(100) tetragonal VCoPtPd surface (space group I-4m2), 5.6 Å slab / GGA-PBEsol (remark: doubtful) / surface energy σ 2.69 J m⁻²
Ca3N2 (space group C2/m), (100) surface, 4.9 Å film / PET-OMAD-S (machine-learned potential) / surface energy σ 0.84 J m⁻²
(110) cubic MgPdAuZn surface (space group F-43m), 13.3 Å slab / rMS-RPBEl (remark: doubtful: it includes the strain energy of another functional's geometry) / surface energy σ 1.00 J m⁻²
(001) orthorhombic HfAs surface (space group Cmcm), 4.4 Å slab / r²SCAN / surface energy σ 1.32 J m⁻²
(10-10) hexagonal MgLaCu2 surface (space group P6_3/mmc), 11.9 Å slab / HSE03 (remark: doubtful: it includes the strain energy of another functional's geometry) / surface energy σ 1.22 J m⁻²
(001) cubic Mn4GeS8 surface (space group F-43m), 4.6 Å slab / r²SCAN / surface energy σ 0.16 J m⁻²
SrZnGa (space group Imm2), (010) surface, 11.3 Å film / HSE (remark: doubtful: it includes the strain energy of another functional's geometry) / surface energy σ 0.82 J m⁻²
Ir3Zn7 (space group C2/m), (100) surface, 13.3 Å film / HSE (remark: doubtful: it includes the strain energy of another functional's geometry) / surface energy σ 1.80 J m⁻²
PdAuIn2 (space group Fm-3m), (110) surface, 9.4 Å film / MACE-MPA-0 (machine-learned potential) / surface energy σ 0.41 J m⁻²
(010) orthorhombic HfTiSi2O8 surface (space group Immm), 9.4 Å slab / DFT-LDA (remark: doubtful: it includes the strain energy of another functional's geometry) / surface energy σ 1.31 J m⁻²
(010) orthorhombic ordered Cd0.5Zn0.5O surface (space group Pna2_1), 13.7 Å slab / r²SCAN / surface energy σ 1.03 J m⁻²
(001) monoclinic AuHgS surface (space group C2/m), 19.4 Å slab / r²SCAN / surface energy σ 0.74 J m⁻²
(100) orthorhombic Ca2IrPdZn surface (space group Imm2), 8.3 Å slab / HSE (remark: doubtful: it includes the strain energy of another functional's geometry) / surface energy σ 1.05 J m⁻²
Ta3Ru2Al (space group P4/mmm), (110) surface, 6.3 Å film / HSE12s+SOC (remark: doubtful: it includes the strain energy of another functional's geometry) / surface energy σ 2.43 J m⁻²
(010) monoclinic PtNiCu6 surface (space group C2/m), 3.6 Å slab / EAM (force field) / surface energy σ 1.91 J m⁻²
(110) cubic MnRuNiGa surface (space group F-43m), 6.2 Å slab / GGA-PBEsol / surface energy σ 2.10 J m⁻²
(110) tetragonal CaSc4Ni5 surface (space group P4/mmm), 6.7 Å slab / GGA-PBEsol / surface energy σ 1.37 J m⁻²
(0001) rhombohedral Ti3Nb2Al2 surface (space group R-3m), 20.0 Å slab / r²SCAN / surface energy σ 2.54 J m⁻²
(110) tetragonal NbPdZn2 surface (space group P4/mmm), 6.1 Å slab / r²SCAN / surface energy σ 1.80 J m⁻²
(10-10) trigonal CoNi2Ga6 surface (space group P-3m1), 6.9 Å slab / r²SCAN / surface energy σ 1.49 J m⁻²
(11-20) rhombohedral In3Ga2As4Sb surface (space group R3m), 6.4 Å slab / PET-OMat-S (machine-learned potential) / surface energy σ 0.41 J m⁻²
(10-10) hexagonal Sc6Zr2Ag surface (space group P-62m), 14.6 Å slab / BEEF-vdW (remark: doubtful: it includes the strain energy of another functional's geometry) / surface energy σ 1.55 J m⁻²
(110) orthorhombic Sr2GeN2 surface (space group Cmce), 7.3 Å slab / r²SCAN / surface energy σ 0.83 J m⁻²
Ba2Au6AgZn (space group C2/m), (010) surface, 10.3 Å film / DFT-LDA / surface energy σ 0.98 J m⁻²
(010) monoclinic Y5ZrN6 surface (space group C2/m), 5.1 Å slab / GGA-PBEsol / surface energy σ 2.48 J m⁻²
(11-20) trigonal BaGaSnH surface (space group P3m1), 6.8 Å slab / GGA-PBEsol (remark: doubtful: the cells may differ in a second way, such as a distortion that only some of them made, so their differences needn't come from the stated change) / surface energy σ 0.76 J m⁻²
Ta4W5Mo (space group P4/mmm), (110) surface, 9.0 Å film / EAM (force field) / surface energy σ 2.23 J m⁻²
CoGa2Al6 (space group Immm), (100) surface, 8.2 Å film / DFT-LDA (remark: doubtful: it includes the strain energy of another functional's geometry) / surface energy σ 1.34 J m⁻²
(110) cubic Rh2ZnGe surface (space group Fm-3m), 10.6 Å slab / GGA-PBEsol / surface energy σ 1.38 J m⁻²
(010) orthorhombic Y2Al surface (space group Pnma), 7.6 Å slab / GGA-PBEsol / surface energy σ 1.24 J m⁻²
(110) tetragonal Fe2CuAl3 surface (space group P4/mmm), 4.1 Å slab / MACE-MPA-0 (machine-learned potential) / surface energy σ 1.48 J m⁻²
(110) tetragonal ordered PbS0.2Se0.8 surface (space group I4/m), 13.6 Å slab / LDA (VWN) (remark: doubtful: it includes the strain energy of another functional's geometry) / surface energy σ 0.41 J m⁻²